First-principles data

At the evGW0@r2SCAN level, Al2 Ga2 Se5 Te1 (P1, #1) shows a calculated VBM–CBM gap of 2.39 eV. At the SOGGA level, As substituting for Si (3-fold site) in ZrPtSi2 (Cmcm) (1 in 36) (remark: doubtful: it includes the strain energy of another functional's geometry) shows a substitution energy E_sub of 0.96 eV. At the HSE06 hybrid DFT level, RhPt2Zn4 (I4/mmm) (remark: doubtful: it relaxed to a cell whose proportions differ from the given one's by over 8%) shows a DOS within ~0.4 eV of E_F of 0.295 states/eV per atom. According to HSE06 hybrid DFT, Ba1 S4 Ti1 (0 0 1) (C2/c, #15) (13.9 Å thick layer) has an IP of 5.80 eV. According to r2SCAN+D3(BJ), Ta4Se3S5 (Cm) (remark: doubtful: it includes the strain energy of another functional's geometry) has a ΔE_mix vs. R-3m TaS2 and R-3m TaSe2 of 1.055 meV/atom. According to r2SCAN+SOC, a Sb_Si center (site 3 of 3) in Si4 Ta3 Ti3 (C2, #5) (substitution level 1/12) has a DOS within ~0.4 eV of E_F of 0.345 states/eV per atom. At the HISS level, an ultrathin sheet of Mo1 S3 Se1 Sn1 (C2/m, #12) (thickness 1 layer) (remark: doubtful) shows a calculated VBM–CBM gap of 0.30 eV. According to r2SCAN meta-GGA, Ga substituting for Sn in SnSi5C6 (P-4m2) (1 in 4) has a calculated largest energy gap near the Fermi level of 1.335 eV and a calculated electronic gap between occupied and empty levels of 0.000 eV.